First-principles data

orthorhombic NbOBr2F(130) [No. 44] by r2SCAN+rVV10 => surface energy σ 0.19 J m-2
Sr3WCr2MnCu2 [P-3m1] by DFT (r2SCAN) => V/N 26.4 Å^3/atom
triclinic Be3ZnP2N6 [No. 1] by DFT (r2SCAN) => modulus of rigidity 158 GPa, modulus of elasticity in tension 382 GPa
tetragonal Pt5Fe2Hf [No. 123] by DFT (r2SCAN) => mass density 17.51 g cm⁻³, energy relative to the most stable decomposition products 22 meV/atom, E_coh 6.24 eV atom⁻¹, total density of states (TDOS) at EF 0.36 per eV per atom
orthorhombic Ti3InN3 [No. 59] by DFT (r2SCAN) => formation energy -1.57 eV atom⁻¹
triclinic Ge3WN4 [No. 2] by DFT (r2SCAN) => V/N 14.3 Å^3/atom
La3GaP4 [Pmc21] by r2SCAN+rVV10 => V/N 24.4 Å^3/atom
W2MoO7 [P-1] by r2SCAN+U+rVV10 => calculated Eg (direct) 0.56 eV
tetragonal FeO2 [No. 122] by DFT (r2SCAN) => maximum spin polarization of the current over all directions 0.00 %, maximal altermagnetic spin-splitting energy 0.10 eV, stabilization energy of the best altermagnetic state over the best non-altermagnetic state 92.8 meV per magnetic atom
monoclinic Ga6Rh4FeLi [No. 12] by DFT (r2SCAN) => modulus of rigidity 60 GPa, modulus of elasticity in tension 161 GPa
monoclinic HfCrNSe2 [No. 11] by r2SCAN+rVV10 => formation energy -1.38 eV atom⁻¹
tetragonal ZrMnO4 [No. 109] by hybrid DFT (HSE06) => calculated Eg (direct) 2.55 eV
tetragonal BiGeS4 [No. 121] by r2SCAN+rVV10 => mass density 4.43 g cm⁻³, energy relative to the most stable decomposition products 249 meV/atom, E_coh 3.29 eV atom⁻¹, total density of states (TDOS) at EF 0.35 per eV per atom
orthorhombic Mn2MoC [No. 20] by DFT (r2SCAN) => calculated electronic band gap 0.00 eV
monoclinic NbCu3O4 [No. 13] by DFT (r2SCAN) => net magnetic moment μ 0.00 Bohr magnetons per atom
monoclinic CoSr5P4 [No. 12] by DFT (r2SCAN) => V/N 29.4 Å^3/atom
tetragonal Al34Fe16Re [No. 87] by DFT (r2SCAN) => largest atomic magnetic moment 0.96 μB, saturation magnetic polarisation Js 0.00 T, absolute spin polarisation at the Fermi level 0.00 %, energy of the lowest non-ferromagnetic order relative to the ferromagnetic state -16 meV per magnetic atom
monoclinic GaCuAs2Se2 [No. 8] by DFT (r2SCAN) => V/N 23.8 Å^3/atom
CoSi [P21/c], (10-2) surface, no spin by DFT (r2SCAN) => E_vac − EF 4.94 eV; vs expt.: CoSi (P213): work function = 4.87 eV (polycrystal)
cubic Ga2Sc6N [No. 225] by DFT (r2SCAN) (remark: the magnetic order is undecided) => largest atomic magnetic moment 0.08 μB, saturation magnetic polarisation Js 0.08 T, absolute spin polarisation at the Fermi level 4 %, energy of the lowest non-ferromagnetic order relative to the ferromagnetic state 1 meV per magnetic atom
Fe2TiO5 [C2] by r2SCAN+U => B0 199 GPa
orthorhombic Rb5CsTe3 [No. 62] by DFT-PBEsol => calculated Eg (direct) 1.66 eV, calculated band-gap energy (incl. SOC) 1.50 eV
monoclinic Nb2Ti3Sb [No. 12] by DFT (r2SCAN) => largest atomic magnetic moment 0.79 μB, saturation magnetic polarisation Js 0.00 T, absolute spin polarisation at the Fermi level 0.00 %
NaLi2MnAl3O7 [R3m] by r2SCAN+U => modulus of rigidity 91 GPa, modulus of elasticity in tension 225 GPa
monoclinic GaMn2Si [No. 4] by DFT (r2SCAN) => formation energy -0.19 eV atom⁻¹
Ga2ZrO5 [Cmcm] by DFT (r2SCAN) => calculated Eg (direct) 4.32 eV
rhombohedral Ru3MnSi4 [No. 146], double counting: fixed, bands: pbesol, kelvin: 600 by PBEsol+DMFT at 600 K with a fixed double counting, paramagnetic => paramagnetic DMFT band gap 0.0 eV, ratio of the DMFT effective mass to the band mass 1.53, γ_DMFT per f.u. 18.3 mJ/(mol K²), max. long-lived local moment mz (DMFT, PM phase) 0.79 μB, highest DMFT-calculated instantaneous local moment along the quantization axis 1.99 μB
FeB3 [P-6m2] by DFT (r2SCAN) => V/N 7.4 Å^3/atom
monoclinic NiCu2Cl6 [No. 12] by r2SCAN+U => energy gain ΔE of the spin-spiral (SS) state vs. the lowest collinear state 2.5 meV per magnetic atom, turn angle per unit length of the magnetic spiral 188 ° per nm, spin-spiral period length 2π/q 19 Å, canting angle from collinear alignment of the spin spiral's closest spins that rotate relative to each other 63 degrees
hexagonal RuMnBaH6 [No. 186] by DFT (r2SCAN) => modulus of rigidity 22 GPa, modulus of elasticity in tension 58 GPa
trigonal Nb2SrS6 [No. 162], treated as non-magnetic by DFT (r2SCAN) => V/N 24.9 Å^3/atom
tetragonal Mo2TaO6 [No. 113] by r2SCAN+U => V/N 11.8 Å^3/atom